DFT results

At the r2SCAN+rVV10 level, C3N3Cl3 (C2/c) shows an avg. Bader charge (C) of 1.34 e, an avg. Bader charge (N) of -1.22 e and an avg. Bader charge (Cl) of -0.12 e.

According to r2SCAN, EuAuCd intermetallic (Pnma) has a shear modulus of 22.3 GPa, a Young's modulus E of 59.4 GPa, a Poisson ratio of 0.33, a crystallographic density Dx of 10.3 g/cm3, a hydrostatic bulk modulus of 58.1 GPa and a universal anisotropy index (5G_V/GR + KV/KR − 6) of 0.39.